W(110) (clean surface), reaction MoF6 → MoF5* + F* at a full inhibitor layer of butanethiol (bound by BuSH → C4H9S* + ½ H2; 6.1 per nm²), less one molecule per cell,, 1.48 nm² cell | r²SCAN+rVV10 (remark: not checked against measurements; an unconfirmed saddle; the inhibitors move aside, over an unknown barrier; the reference layer relaxed to a lower form) | ΔE‡ relative to the separated reactants: -3.37 eV | ΔE‡ (from the adsorbed state): 0.27 eV | inhibitor-induced shift in transition-state energy (inhibited minus uninhibited surface, each at its best site): -0.13 eV
TiN (100), bare, reaction C5H9O2* + H2 → tBuCOOH + H* at a full inhibitor layer of pivalic acid (bound by tBuCOOH → C5H9O2* + ½ H2; 3.9 per nm²), 1.78 nm² cell, gas at 10 Pa | transition-state theory on optB88-vdW//r²SCAN+rVV10 (remark: r2SCAN+rVV10 missed its lab check on layers' densities and losses; a higher saddle may lie on the way; the loss may only thin the layer; the reference surface relaxed to a lower form) | log10 of the net turnover frequency in s⁻¹ at 150 °C, neglecting competing reactions: -19.5 | log10 of the net turnover frequency in s⁻¹ at 250 °C, neglecting competing reactions: -15.2 | log10 of the net turnover frequency in s⁻¹ at 350 °C, neglecting competing reactions: -12.3 | log10 of the net turnover frequency in s⁻¹ at 450 °C, neglecting competing reactions: -10.2
Ru(0001) (clean surface), reaction Hf(NMe2)4 → C8H23HfN4* + H* (by C-H scission; Hf(NMe2)4 = tetrakis(dimethylamido)hafnium) at a full inhibitor layer of pentanenitrile (bound by BuCN → C5H8N* + ½ H2; 2.5 per nm²), less one molecule per cell,, 1.57 nm² cell | optB88-vdW//r²SCAN+rVV10 (remark: not checked against measurements; no path to this product was searched) | energy change of reaction from isolated reactants to adsorbed products: -2.03 eV
amorphous SiO2 with 4.1 OH per nm², H2O adsorbed on a full inhibitor layer of butyltrihydroxysilane (bound by Si(nBu)(OH)3 + H* → SiC4H11O2* + H2O; 2.8 per nm²), 1.45 nm² cell | transition-state theory on optB88-vdW//r²SCAN+rVV10 (remark: r2SCAN+rVV10 missed its lab check on layers' densities and losses; one patch of a glass that a learned potential made; the slab has a lower form) | Ea(molecular desorption, 250 °C) in the Arrhenius rate law: 0.78 eV | log10 of the first-order rate constant for molecular desorption in s⁻¹ at 150 °C: 6.7 | log10 of the first-order rate constant for molecular desorption in s⁻¹ at 250 °C: 8.5 | log10 of the first-order rate constant for molecular desorption in s⁻¹ at 350 °C: 9.7 | log10 of the first-order rate constant for molecular desorption in s⁻¹ at 450 °C: 10.5
amorphous HfO2 slab terminated by 6.7 F per nm², reaction [C4H9S]* + Ru(tmm)(CO)3 → [C4H9S]Ru(tmm)(CO)2* + CO (Ru(tmm)(CO)3 = tricarbonyl(trimethylenemethane)ruthenium) at a full inhibitor layer of butanethiol (bound by BuSH + F* → C4H9S* + HF; 4.2 per nm²), less one molecule per cell,, 1.19 nm² cell, gas at 10 Pa | transition-state theory on ωB97M-V//r²SCAN+rVV10 (remark: not checked against measurements; an unconfirmed saddle; one patch of a glass that a learned potential made; the slab has a lower form; with estimated vibrations) | log10 of the first-order rate constant for reaction of the adsorbed species, in s⁻¹, at 250 °C: -5.4